tetragonal Ti<sub>2</sub>IrSi<sub>2</sub> (space group P4/mbm, No. 127) | r2SCAN | nearest-neighbour spacing d(Si–Si): 2.36 Å | shortest Ir–Si bond length: 2.37 Å | shortest Ti–Si bond length: 2.60 Å
Ac2HgO2 (space group I4/mmm) | r2SCAN+rVV10 | shortest Ac–O bond length: 2.47 Å | shortest Hg–Ac bond length: 3.68 Å
tetragonal Cs<sub>2</sub>CaTa<sub>2</sub>O<sub>7</sub> (space group I4/mmm, No. 139) | r2SCAN | shortest Ta–O bond length: 1.86 Å | shortest Ca–O bond length: 2.71 Å | shortest Cs–O bond length: 2.91 Å
hexagonal Ce<sub>3</sub>AlCrS<sub>7</sub> (space group P6<sub>3</sub>, No. 173) | r2SCAN | shortest Al–S bond length: 2.22 Å | shortest Cr–S bond length: 2.52 Å | shortest Ce–S bond length: 2.86 Å
orthorhombic Ti<sub>4</sub>NbB<sub>6</sub> (space group Cmmm, No. 65) | r2SCAN | nearest-neighbour spacing d(B–B): 1.79 Å | shortest Ti–B bond length: 2.33 Å | shortest Nb–B bond length: 2.42 Å
monoclinic Sr<sub>3</sub>PdGa<sub>10</sub>O<sub>20</sub> (space group C2/m, No. 12) | r2SCAN | shortest Ga–O bond length: 1.81 Å | shortest Pd–O bond length: 1.98 Å | shortest Sr–O bond length: 2.46 Å
tetragonal VRu<sub>5</sub>Ga<sub>4</sub> (space group P4/mmm, No. 123) | r2SCAN | shortest Ru–Ga bond length: 2.56 Å | shortest V–Ru bond length: 2.56 Å
tetragonal Mn<sub>4</sub>Co<sub>3</sub>Ni (space group P4/mmm, No. 123) | r2SCAN | shortest Mn–Co bond length: 2.46 Å | shortest Mn–Ni bond length: 2.51 Å
tetragonal Ti<sub>10</sub>NiSb<sub>5</sub> (space group I422, No. 97) | r2SCAN | shortest Ni–Sb bond length: 2.60 Å | nearest-neighbour spacing d(Ti–Ti): 2.60 Å | shortest Ti–Ni bond length: 2.73 Å | shortest Ti–Sb bond length: 2.75 Å
monoclinic Tl<sub>2</sub>Ce<sub>2</sub>TiS<sub>6</sub> (space group C2/m, No. 12) | r2SCAN+rVV10 | shortest Ti–S bond length: 2.48 Å | shortest Ce–S bond length: 2.82 Å | shortest Tl–S bond length: 3.10 Å
Cs5Hg19 (space group I4/m) | r2SCAN | nearest-neighbour spacing d(Hg–Hg): 3.05 Å | shortest Cs–Hg bond length: 3.76 Å
triclinic C<sub>6</sub>H<sub>12</sub>O<sub>2</sub>N<sub>2</sub> (space group P-1, No. 2) | r2SCAN+rVV10 | shortest H–N bond length: 1.02 Å | shortest C–H bond length: 1.09 Å | shortest C–O bond length: 1.25 Å
tetragonal LaMg<sub>4</sub>Pd<sub>2</sub> (space group P4<sub>2</sub>/mnm, No. 136) | r2SCAN | shortest Mg–Pd bond length: 2.74 Å | shortest La–Pd bond length: 3.02 Å
La3Pd3Au (space group C2/m) | r2SCAN | shortest Pd–Au bond length: 2.74 Å | nearest-neighbour spacing d(Pd–Pd): 2.79 Å | shortest La–Pd bond length: 3.02 Å
BaBi2O6 (space group Fddd) | r2SCAN | shortest Bi–O bond length: 2.11 Å | shortest Ba–O bond length: 2.64 Å
tetragonal Sr<sub>8</sub>Sc (space group I4/mmm, No. 139) | r2SCAN | nearest-neighbour spacing d(Sr–Sr): 3.88 Å | shortest Sr–Sc bond length: 3.99 Å